Relaxed structures from a DFT study of Sn on Ti's site in TiO2 (I41/amd)

They can include metastable forms and reference structures, such as a clean host or a free molecule. Learned potentials proposed many of the starting structures, and made any amorphous part.

A periodic cell (O108SnTi53), relaxed in HSE06:
162
Lattice="-3.7775 7.5551 9.5809 -7.5551 3.7775 -9.5809 -13.2214 -1.8888 4.7904" pbc="T T T"
O -15.122 2.831 -6.405
O -11.355 2.831 -6.376
O -7.555 2.834 -6.334
Ti -13.23 2.834 -5.974
Ti -9.482 2.834 -5.927
Ti -5.633 2.836 -5.927
O -13.235 4.723 -5.567
O -9.462 4.729 -5.555
O -16.985 2.841 -4.017
O -13.225 2.834 -4.004
O -9.449 2.835 -3.987
O -5.661 2.834 -3.988
O -9.433 6.617 -4.008
Ti -16.998 4.723 -3.595
Ti -13.226 4.723 -3.593
Ti -9.44 4.738 -3.583
O -15.112 4.733 -3.174
O -11.334 4.73 -3.179
O -7.553 4.728 -3.172
O -16.979 0.946 -1.588
O -13.214 0.94 -1.61
O -9.439 0.937 -1.61
O -5.664 0.938 -1.61
O -1.896 0.963 -1.631
O -20.776 4.71 -1.623
O -16.997 4.719 -1.617
O -13.225 4.712 -1.62
O -9.441 4.717 -1.615
O -5.665 4.728 -1.609
O -13.23 8.48 -1.634
O -9.437 8.48 -1.633
Ti -11.335 8.466 -1.26
Ti -15.106 0.948 -1.187
Ti -11.335 0.947 -1.198
Ti -7.556 0.946 -1.192
Ti -3.778 0.95 -1.195
Ti -18.885 4.726 -1.198
Ti -15.111 4.723 -1.198
Ti -11.336 4.719 -1.209
Ti -7.555 4.722 -1.195
O -11.334 10.388 -0.852
O -18.868 2.843 -0.762
O -15.1 2.837 -0.776
O -11.328 2.826 -0.786
O -7.551 2.832 -0.78
O -3.774 2.837 -0.781
O -18.885 6.61 -0.778
O -15.107 6.609 -0.779
O -11.334 6.592 -0.808
O -7.557 6.609 -0.779
O -11.334 8.427 0.733
O -15.118 0.946 0.783
O -11.33 0.943 0.776
O -7.555 0.944 0.779
O -3.794 0.95 0.775
O -18.892 4.73 0.786
O -15.12 4.724 0.778
O -11.334 4.712 0.767
O -7.552 4.721 0.778
O -15.129 8.495 0.775
Ti -15.111 2.838 1.197
Ti -11.328 2.83 1.19
Ti -7.553 2.833 1.197
Ti -3.778 2.834 1.197
Ti -18.886 2.85 1.208
Ti -22.646 6.614 1.189
Ti -18.881 6.615 1.199
Ti -15.111 6.61 1.199
Ti -11.331 6.592 1.198
Ti -7.554 6.61 1.197
Ti -15.13 10.387 1.197
Sn -11.333 10.389 1.197
O -17 2.84 1.619
O -13.222 2.837 1.608
O -9.443 2.833 1.61
O -5.668 2.837 1.616
O -20.77 6.623 1.611
O -17.001 6.61 1.622
O -13.228 6.597 1.621
O -9.439 6.596 1.618
O -13.296 10.389 1.663
O -11.327 -0.928 3.155
O -15.111 2.847 3.171
O -11.33 2.846 3.165
O -7.558 2.834 3.171
O -3.781 2.83 3.175
O -18.89 6.611 3.176
O -15.114 6.617 3.178
O -11.332 6.624 3.167
O -7.553 6.613 3.174
Ti -13.222 -0.906 3.531
Ti -9.444 -0.939 3.594
Ti -16.997 2.838 3.594
Ti -13.221 2.842 3.578
Ti -9.447 2.836 3.587
Ti -5.671 2.832 3.591
Ti -1.894 2.834 3.589
Ti -20.776 6.609 3.594
Ti -17.001 6.614 3.598
Ti -13.227 6.612 3.591
Ti -9.442 6.61 3.591
Ti -5.666 6.611 3.589
O -9.45 0.949 4.007
O -13.219 0.967 3.98
O -16.999 4.725 4.014
O -13.219 4.734 4.009
O -9.444 4.725 4.008
O -5.672 4.721 4.004
O -20.79 8.499 4.018
O -17.011 8.497 4.02
O -13.238 8.494 4.03
O -9.425 8.493 4.027
O -13.222 -0.87 5.522
O -17.002 2.835 5.569
O -13.222 2.844 5.556
O -9.443 2.835 5.563
O -5.673 2.834 5.566
O -20.761 6.606 5.567
O -16.998 6.61 5.575
O -13.217 6.607 5.579
O -9.456 6.605 5.573
O -5.672 6.609 5.566
Ti -13.22 0.964 5.988
Ti -16.999 4.72 5.988
Ti -13.22 4.721 5.988
Ti -9.448 4.716 5.986
Ti -5.683 4.72 5.977
Ti -20.758 8.499 5.987
Ti -16.996 8.495 5.995
Ti -13.219 8.483 6
Ti -9.447 8.481 5.996
O -15.116 0.961 6.409
O -11.328 0.964 6.41
O -18.886 4.719 6.407
O -15.11 4.722 6.406
O -11.333 4.717 6.408
O -7.563 4.727 6.399
O -3.778 4.717 6.382
O -18.878 8.501 6.418
O -15.108 8.497 6.409
O -11.332 8.499 6.411
O -7.561 8.489 6.403
O -22.593 8.502 6.452
O -16.997 4.718 7.965
O -13.219 4.718 7.964
O -9.443 4.719 7.963
Ti -15.111 4.723 8.377
Ti -11.334 4.723 8.383
Ti -7.559 4.719 8.383
O -15.103 2.831 8.795
O -18.882 6.608 8.8
O -15.102 6.606 8.795
O -11.329 6.609 8.802
O -7.543 6.61 8.808
O -15.109 4.721 10.355
O -11.327 4.723 10.358
Ti -18.903 6.607 10.768
Ti -15.093 6.608 10.766
Ti -11.332 6.609 10.778
O -17.001 6.616 11.172
O -13.218 6.606 11.187
O -9.455 6.612 11.209

A periodic cell (O108SnTi53), relaxed in HSE06:
162
Lattice="-3.7775 7.5551 9.5809 -7.5551 3.7775 -9.5809 -13.2214 -1.8888 4.7904" pbc="T T T"
O -15.121 2.831 -6.401
O -11.355 2.831 -6.372
O -7.555 2.834 -6.331
Ti -13.23 2.833 -5.97
Ti -9.481 2.833 -5.923
Ti -5.633 2.836 -5.923
O -13.235 4.722 -5.563
O -9.462 4.729 -5.551
O -16.984 2.84 -4.013
O -13.225 2.834 -4
O -9.449 2.835 -3.983
O -5.661 2.834 -3.984
O -9.433 6.617 -4.005
Ti -16.998 4.723 -3.591
Ti -13.225 4.723 -3.589
Ti -9.44 4.738 -3.58
O -15.112 4.732 -3.171
O -11.334 4.73 -3.175
O -7.553 4.728 -3.168
O -16.979 0.946 -1.584
O -13.213 0.94 -1.606
O -9.439 0.937 -1.606
O -5.663 0.937 -1.607
O -1.895 0.963 -1.628
O -20.775 4.71 -1.62
O -16.997 4.719 -1.613
O -13.224 4.712 -1.616
O -9.441 4.716 -1.611
O -5.665 4.728 -1.606
O -13.23 8.48 -1.631
O -9.437 8.48 -1.629
Ti -11.335 8.466 -1.256
Ti -15.106 0.948 -1.183
Ti -11.335 0.946 -1.194
Ti -7.555 0.945 -1.189
Ti -3.778 0.95 -1.191
Ti -18.884 4.726 -1.194
Ti -15.111 4.723 -1.194
Ti -11.336 4.718 -1.205
Ti -7.555 4.721 -1.191
O -18.868 2.842 -0.758
O -15.1 2.836 -0.773
O -11.328 2.825 -0.782
O -7.55 2.832 -0.776
O -3.774 2.837 -0.777
O -18.884 6.61 -0.774
O -15.107 6.609 -0.776
O -11.334 6.591 -0.804
O -7.557 6.609 -0.776
O -11.333 10.388 -0.848
O -11.334 8.427 0.736
O -15.118 0.946 0.787
O -11.33 0.942 0.78
O -7.554 0.944 0.783
O -3.793 0.95 0.779
O -18.892 4.73 0.789
O -15.12 4.724 0.782
O -11.334 4.712 0.771
O -7.552 4.72 0.782
O -15.129 8.495 0.778
Ti -15.111 2.837 1.2
Ti -11.328 2.83 1.194
Ti -7.552 2.833 1.2
Ti -3.778 2.834 1.201
Ti -18.885 2.85 1.212
Ti -22.646 6.614 1.193
Ti -18.881 6.615 1.203
Ti -15.111 6.61 1.203
Ti -11.331 6.592 1.201
Ti -7.553 6.609 1.201
Ti -15.13 10.387 1.201
Sn -11.333 10.389 1.201
O -17 2.84 1.623
O -13.222 2.837 1.611
O -9.442 2.832 1.614
O -5.667 2.836 1.62
O -20.77 6.623 1.615
O -17 6.61 1.626
O -13.228 6.597 1.625
O -9.439 6.595 1.622
O -13.295 10.388 1.667
O -11.327 -0.928 3.159
O -15.11 2.847 3.175
O -11.33 2.846 3.168
O -7.557 2.833 3.174
O -3.781 2.83 3.179
O -18.89 6.61 3.18
O -15.114 6.617 3.181
O -11.332 6.624 3.171
O -7.553 6.613 3.178
Ti -13.221 -0.906 3.534
Ti -9.444 -0.939 3.598
Ti -16.997 2.838 3.598
Ti -13.221 2.842 3.582
Ti -9.446 2.836 3.591
Ti -5.67 2.832 3.594
Ti -1.894 2.834 3.593
Ti -20.775 6.609 3.598
Ti -17.001 6.613 3.602
Ti -13.226 6.612 3.594
Ti -9.441 6.61 3.594
Ti -5.665 6.611 3.593
O -9.45 0.948 4.011
O -13.219 0.967 3.984
O -16.998 4.725 4.018
O -13.219 4.734 4.012
O -9.443 4.724 4.012
O -5.672 4.721 4.008
O -20.79 8.499 4.022
O -17.011 8.497 4.024
O -13.237 8.494 4.034
O -9.424 8.493 4.031
O -13.221 -0.87 5.526
O -17.002 2.835 5.573
O -13.222 2.844 5.56
O -9.443 2.835 5.566
O -5.672 2.834 5.569
O -20.761 6.606 5.57
O -16.998 6.61 5.579
O -13.216 6.607 5.582
O -9.456 6.604 5.577
O -5.672 6.608 5.57
Ti -13.219 0.964 5.991
Ti -16.998 4.719 5.992
Ti -13.219 4.721 5.992
Ti -9.448 4.715 5.989
Ti -5.683 4.72 5.98
Ti -20.757 8.498 5.991
Ti -16.995 8.495 5.998
Ti -13.218 8.483 6.004
Ti -9.447 8.48 5.999
O -15.115 0.961 6.413
O -11.328 0.964 6.414
O -18.886 4.719 6.411
O -15.109 4.722 6.409
O -11.333 4.717 6.411
O -7.562 4.726 6.403
O -3.778 4.717 6.386
O -18.877 8.501 6.422
O -15.108 8.497 6.413
O -11.331 8.499 6.415
O -7.561 8.489 6.407
O -22.593 8.502 6.456
O -16.997 4.717 7.969
O -13.219 4.718 7.967
O -9.443 4.719 7.967
Ti -15.111 4.723 8.381
Ti -11.333 4.723 8.387
Ti -7.559 4.719 8.387
O -15.103 2.831 8.799
O -18.882 6.608 8.804
O -15.102 6.606 8.799
O -11.329 6.609 8.806
O -7.543 6.61 8.812
O -15.109 4.721 10.359
O -11.327 4.723 10.362
Ti -18.903 6.607 10.772
Ti -15.093 6.608 10.77
Ti -11.332 6.609 10.782
O -17 6.616 11.175
O -13.218 6.606 11.191
O -9.454 6.612 11.213
